| compound | case | method | remark | core-level Al 2p3/2 binding-energy shift (relative to the substrate's own line) [eV] | initial-state part of the Al 2p3/2 shift (relative to the substrate's own line) [eV] | final-state (screening) part of the Al 2p3/2 shift (relative to the substrate's own line) [eV] |
|---|---|---|---|---|---|---|
| pristine AlN (10-10) facet | surface Al atom (bonded to 3 N, and to N of the adsorbate; level with the adsorbate-free surface's top heavy atom) beside intact adsorbed Hf(NEtMe)4, at a coverage of 0.59/nm² | r²SCAN ΔSCF on r²SCAN+rVV10 geometries | its lab check passed, but had no case like this; partly dissociated, with a bond stretched by over 18%; at best metastable, as a reacted form is lower | 0.51 | 0.48 | 0.03 |